Simulation summary

OH-terminated α-cristobalite SiO2(101) with 4.9 single Si-OH groups per nm², band of the rock of CH3 bonded to Si (mixed with the antisymmetric Si-C stretch of CH3 bonded to Si; the 3rd highest in wavenumber of 3 such; 2 modes per cell) at the reacting site before the step O-SiMe3* + MoO2Cl2 → O-MoO2Cl* + SiMe3Cl (earlier: SiMe3(NMe2) binds at O-H and loses NMe2 as HNMe2), 1.6 nm² cell by rev-vdW-DF2 (remark: not checked against measurements; less sure, as it couples to atoms that were held) -> IR intensity per cell with the field normal to the surface 0.4 km/mol